With PET-MAD-S 1.6 (machine-learned potential), we obtain for W3VC4 in Cmm2, no. 35 a V/N of 10.2 Å3/atom.
Calculations on ZrTi2O6 in Cm (at 7.5 GPa) with r2SCAN yield a V/N of 11.1 Å3/atom.